r2SCAN meta-GGA predicts that Ni$_{2}$Pd$_{6}$Ag (space group P$\bar{6}$m2) has an electron occupation of the 3d subshell per nickel atom of 8.6, a DOS-weighted average of E − E$_{F}$ over occupied Ni 3d states of -2.51 eV, an electron occupation of the 4d subshell per palladium atom of 9.3, a DOS-weighted average of E − E$_{F}$ over occupied Pd 4d states of -2.63 eV, an electron occupation of the 4d subshell per silver atom of 9.9 and a DOS-weighted average of E − E$_{F}$ over occupied Ag 4d states of -4.45 eV. r2SCAN meta-GGA gives Sr$_{2}$RuZn$_{6}$ (space group P$\bar{3}$m1) a second-order elastic constant C$_{14}$ of 7.3 GPa.